Simulation summary

Ba2SrZn (P4/mmm) was studied in DFT (r2SCAN), where its zinc electric field gradient (Vzz) equals 1.21 ×10²¹ V/m², its absolute value of the nuclear quadrupole coupling constant of zinc equals 3.58 MHz and its highest zero-field quadrupole resonance frequency of the Zn nuclei equals 1.07 MHz.
Within DFT (r2SCAN), rhombohedral Y₄Ir₂Ga (R-3m, rhombohedral) is found to have an iridium electric field gradient (Vzz) of -0.75 ×10²¹ V/m², an EFG asymmetry parameter η at the Ir site of 0.00, an absolute value of the nuclear quadrupole coupling constant of iridium of 14.9 MHz and a highest zero-field quadrupole resonance frequency of the Ir nuclei of 7.44 MHz.
CuAuF4 (I4/mcm) was studied in DFT (r2SCAN), where its gold electric field gradient (Vzz) equals -16.6 ×10²¹ V/m² and its EFG asymmetry parameter η at the Au site equals 0.45.
Within DFT (r2SCAN), orthorhombic Y₄AuCSb (Cmcm, orthorhombic) is found to have a gold electric field gradient (Vzz) of 44.4 ×10²¹ V/m², an EFG asymmetry parameter η at the Au site of 0.27, an absolute value of the nuclear quadrupole coupling constant of gold of 587 MHz and a highest zero-field quadrupole resonance frequency of the Au nuclei of 297 MHz.
Within DFT (r2SCAN), monoclinic ordered PtIn₀.₅Ga₀.₅ (P2₁/m, monoclinic) is found to have a platinum electric field gradient (Vzz) of -34.2 ×10²¹ V/m² and an EFG asymmetry parameter η at the Pt site of 0.18.
monoclinic OsBr₂Cl₈ (C2/m, monoclinic) was studied in r²SCAN+rVV10, where its osmium electric field gradient (Vzz) equals 18.3 ×10²¹ V/m², its EFG asymmetry parameter η at the Os site equals 0.29, its absolute value of the nuclear quadrupole coupling constant of osmium equals 381 MHz and its highest zero-field quadrupole resonance frequency of the Os nuclei equals 193 MHz.
SrLa2As2 (P4/mbm) was studied in r²SCAN+rVV10, where its strontium electric field gradient (Vzz) equals 1.62 ×10²¹ V/m², its EFG asymmetry parameter η at the Sr site equals 0.53, its absolute value of the nuclear quadrupole coupling constant of strontium equals 12.0 MHz, its highest zero-field quadrupole resonance frequency of the Sr nuclei equals 1.94 MHz, its lanthanum electric field gradient (Vzz) equals -10.8 ×10²¹ V/m² and its EFG asymmetry parameter η at the La site equals 0.43.
orthorhombic VWIr₂ (Cmmm, orthorhombic) was studied in DFT (r2SCAN), where its iridium electric field gradient (Vzz) equals 5.02 ×10²¹ V/m², its EFG asymmetry parameter η at the Ir site equals 0.62, its absolute value of the nuclear quadrupole coupling constant of iridium equals 99.0 MHz and its highest zero-field quadrupole resonance frequency of the Ir nuclei equals 52.6 MHz.
Within DFT (r2SCAN), orthorhombic Y₄IrAl₃ (Pmm2, orthorhombic) is found to have an iridium electric field gradient (Vzz) of 22.6 ×10²¹ V/m², an EFG asymmetry parameter η at the Ir site of 0.78, an absolute value of the nuclear quadrupole coupling constant of iridium of 446 MHz and a highest zero-field quadrupole resonance frequency of the Ir nuclei of 245 MHz.
Within r²SCAN+rVV10, tetragonal Ba₂Ga (I4/mmm, tetragonal) is found to have a barium electric field gradient (Vzz) of 4.98 ×10²¹ V/m², an EFG asymmetry parameter η at the Ba site of 0.00, an absolute value of the nuclear quadrupole coupling constant of barium of 28.4 MHz, a highest zero-field quadrupole resonance frequency of the Ba nuclei of 14.2 MHz, a gallium electric field gradient (Vzz) of -1.38 ×10²¹ V/m² and an EFG asymmetry parameter η at the Ga site of 0.00.
Within r²SCAN+rVV10, monoclinic Rb₂Hg₂SnBr₈ (C2/m, monoclinic) is found to have a mercury electric field gradient (Vzz) of -45.0 ×10²¹ V/m² and an EFG asymmetry parameter η at the Hg site of 0.16.
Within DFT (r2SCAN), monoclinic MoRh₆Ir₂ (C2/m, monoclinic) is found to have an iridium electric field gradient (Vzz) of -2.38 ×10²¹ V/m² and an EFG asymmetry parameter η at the Ir site of 0.43.
monoclinic Sr₂AuSb₂ (C2/m, monoclinic) was studied in r²SCAN+rVV10, where its gold electric field gradient (Vzz) equals 39.1 ×10²¹ V/m², its EFG asymmetry parameter η at the Au site equals 0.19, its absolute value of the nuclear quadrupole coupling constant of gold equals 517 MHz and its highest zero-field quadrupole resonance frequency of the Au nuclei equals 260 MHz.
Within DFT (r2SCAN), tetragonal BaCa₂Al (P4/mmm, tetragonal) is found to have a barium electric field gradient (Vzz) of -9.50 ×10²¹ V/m², an absolute value of the nuclear quadrupole coupling constant of barium of 54.2 MHz, a highest zero-field quadrupole resonance frequency of the Ba nuclei of 27.1 MHz, a calcium electric field gradient (Vzz) of 0.12 ×10²¹ V/m², an absolute value of the nuclear quadrupole coupling constant of calcium of 0.116 MHz and a highest zero-field quadrupole resonance frequency of the Ca nuclei of 0.025 MHz.
rhombohedral Nb₃Fe₈Ir (R3m, rhombohedral) was studied in DFT (r2SCAN), where its iridium electric field gradient (Vzz) equals 0.01 ×10²¹ V/m².
Within r²SCAN+rVV10, monoclinic Ca₂HgBr₆ (C2/m, monoclinic) is found to have a mercury electric field gradient (Vzz) of 2.86 ×10²¹ V/m² and an EFG asymmetry parameter η at the Hg site of 0.28.
orthorhombic LaY₂Rh (Pnma, orthorhombic) was studied in DFT (r2SCAN), where its rhodium electric field gradient (Vzz) equals 14.5 ×10²¹ V/m² and its EFG asymmetry parameter η at the Rh site equals 0.40.
ScPtSi2 (Cmcm) was studied in DFT (r2SCAN), where its platinum electric field gradient (Vzz) equals -15.0 ×10²¹ V/m² and its EFG asymmetry parameter η at the Pt site equals 0.06.
Within DFT (r2SCAN), La3Pd4Au2 (C2/m) is found to have a gold electric field gradient (Vzz) of 21.7 ×10²¹ V/m², an EFG asymmetry parameter η at the Au site of 0.69, an absolute value of the nuclear quadrupole coupling constant of gold of 287 MHz and a highest zero-field quadrupole resonance frequency of the Au nuclei of 155 MHz.
triclinic Tb₆IrBr₁₀ (P-1, triclinic) was studied in r²SCAN+rVV10, where its iridium electric field gradient (Vzz) equals 49.8 ×10²¹ V/m², its EFG asymmetry parameter η at the Ir site equals 0.09, its absolute value of the nuclear quadrupole coupling constant of iridium equals 983 MHz and its highest zero-field quadrupole resonance frequency of the Ir nuclei equals 492 MHz.
tetragonal Pd₅Pt₄Au (P4/mmm, tetragonal) was studied in DFT (r2SCAN), where its gold electric field gradient (Vzz) equals 1.78 ×10²¹ V/m², its EFG asymmetry parameter η at the Au site equals 0.00, its absolute value of the nuclear quadrupole coupling constant of gold equals 23.5 MHz and its highest zero-field quadrupole resonance frequency of the Au nuclei equals 11.8 MHz.
hexagonal ZrOsGe (P-62m, hexagonal) was studied in DFT (r2SCAN), where its osmium electric field gradient (Vzz) equals 14.2 ×10²¹ V/m² and its EFG asymmetry parameter η at the Os site equals 0.24.
Within DFT (r2SCAN), orthorhombic Ca₂Au₂Zn (Immm, orthorhombic) is found to have a gold electric field gradient (Vzz) of 24.6 ×10²¹ V/m² and an EFG asymmetry parameter η at the Au site of 0.37.
Within DFT (r2SCAN), tetragonal Li₄Mg₂HgGa (P-4m2, tetragonal) is found to have a mercury electric field gradient (Vzz) of -4.72 ×10²¹ V/m² and an EFG asymmetry parameter η at the Hg site of 0.00.
tetragonal ZrRhAu₂ (I4/mmm, tetragonal) was studied in DFT (r2SCAN), where its gold electric field gradient (Vzz) equals -6.98 ×10²¹ V/m², its EFG asymmetry parameter η at the Au site equals 0.00, its absolute value of the nuclear quadrupole coupling constant of gold equals 92.3 MHz and its highest zero-field quadrupole resonance frequency of the Au nuclei equals 46.2 MHz.
rhombohedral CaPdAu₂Ga₄ (R-3m, rhombohedral) was studied in DFT (r2SCAN), where its gold electric field gradient (Vzz) equals 25.9 ×10²¹ V/m², its EFG asymmetry parameter η at the Au site equals 0.00, its absolute value of the nuclear quadrupole coupling constant of gold equals 343 MHz and its highest zero-field quadrupole resonance frequency of the Au nuclei equals 171 MHz.
Within DFT (r2SCAN), YPt4Ga2 (P42/mnm) is found to have a platinum electric field gradient (Vzz) of -8.83 ×10²¹ V/m² and an EFG asymmetry parameter η at the Pt site of 0.16.
Within DFT (r2SCAN), Y2Fe3Ir (P63/mmc) is found to have an iridium electric field gradient (Vzz) of -18.3 ×10²¹ V/m² and an EFG asymmetry parameter η at the Ir site of 0.00.
tetragonal Fe₅Al₄Si (P4/mmm, tetragonal) was studied in DFT (r2SCAN), where its silicon electric field gradient (Vzz) equals -0.94 ×10²¹ V/m².
Within DFT (r2SCAN), hexagonal Zr₃Ni₂AuZn₃ (P-62m, hexagonal) is found to have a gold electric field gradient (Vzz) of 16.8 ×10²¹ V/m², an EFG asymmetry parameter η at the Au site of 0.00, an absolute value of the nuclear quadrupole coupling constant of gold of 222 MHz and a highest zero-field quadrupole resonance frequency of the Au nuclei of 111 MHz.
monoclinic Ba₃Rh₂Hg₂ (C2/m, monoclinic) was studied in DFT (r2SCAN), where its mercury electric field gradient (Vzz) equals -32.8 ×10²¹ V/m², its EFG asymmetry parameter η at the Hg site equals 0.49, its absolute value of the nuclear quadrupole coupling constant of mercury equals 307 MHz and its highest zero-field quadrupole resonance frequency of the Hg nuclei equals 159 MHz.
rhombohedral Fe₆IrGe (R-3m, rhombohedral) was studied in DFT (r2SCAN), where its iridium electric field gradient (Vzz) equals -3.09 ×10²¹ V/m², its EFG asymmetry parameter η at the Ir site equals 0.00, its absolute value of the nuclear quadrupole coupling constant of iridium equals 60.9 MHz and its highest zero-field quadrupole resonance frequency of the Ir nuclei equals 30.4 MHz.